{"compound": "VWS3Se", "space_group": "P3m1", "method": "DFT (LDA)", "magnetic moment [μB per atom]": 0.05}
{"compound": "FeNi2ZnN", "space_group": "P4/mmm", "method": "PBEsol+SOC", "magnetic moment [μB per atom]": 0.35}